DFT results

Q: What does PBEsol on HSE06 geometries give for Os on Ga's site in β-Ga2O3 in C2/m (charge +2, spin 3/2, on the Ga site with 6 O at a mean 2.00 Å, about Cs symmetry, nucleus: Os with 6 O at 1.92 to 2.00 Å, part of the defect and with the most spin) (remark: transition-metal guests' couplings missed their lab check; much of the isotropic part may be the PAW potential's error; the PAW potential made test molecules' isotropic parts too large; the orbital term is left out, and may be large; the isotropic part lacks core polarization)?
A: The isotropic part of the ¹⁸⁹Os hyperfine tensor is -196 MHz.

Task: estimate the DD-PBE0 on HSE06 geometries result for a substitutional Os impurity at the Hf site in baddeleyite-type HfO<sub>2</sub> (charge -3, spin 1/2, about C1 symmetry, nucleus: Os with 4 O at 1.97 to 2.09 Å and 1 Hf at 2.62 Å, part of the defect and with the most spin) (remark: transition-metal guests' couplings missed their lab check; this charge is never the stable one; much of the isotropic part may be the PAW potential's error; the PAW potential made test molecules' isotropic parts too large; the orbital term is left out, and may be large; the isotropic part lacks core polarization).
Answer: isotropic part of the ¹⁸⁹Os hyperfine tensor -318 MHz